Calculated properties

As1 Bi1 In3 P1 [Imm2] by DFT (PBEsol) -> Voigt–Reuss–Hill shear modulus 20.41 GPa, aggregate Young's modulus Y (VRH) 53.90 GPa, νH 0.321, polycrystalline longitudinal sound velocity 3.572 km s⁻¹, speed of sound (shear waves, polycrystal) 1.836 km s⁻¹, Debye temperature ΘD from the average sound velocity 196.7 K